{"compound": "GeSc2SeTe3 (100) surface", "space_group": "#44", "system": "5.8 Å thin film", "method": "LDA", "remark": "doubtful: it includes the strain energy of another functional's geometry", "surface energy [J/m²]": 0.27}